trigonal TiSnSSe$_3$ in P3m1, #156; HSE06+D3(BJ); calculated widest gap in the density of states around E$_F$ 0.499 eV; calculated HOMO-LUMO gap 0.499 eV